DFT results

According to rVV10, an isolated sheet of TaSe2 (R-3m) (1L) has a formation energy per atom of -0.61 eV atom⁻¹.

According to DFT-PBEsol, NiCo3TaZr (R3m) has a formation energy per atom of -0.29 eV atom⁻¹.